First-principles data

Crystal  Space group  Case  Method  Density of states within about 0.4 eV of the Fermi energy [states/eV per atom]
trigonal HfMoCN  P-3m1, no. 164  superlattice period 2 + 2  optB88-vdW  0.577